- MoF6 adsorbed on fluorinated anatase TiO2(101), with 5.2 terminal F and 5.2 bridging F per nm², intact molecule, surface coverage 0.86 nm^-2: r2SCAN+rVV10 shortest nonbonded Mo···F distance between adsorbate Mo and surface F 3.62 Å, largest Mo-F bond length change upon adsorption 0.005 Å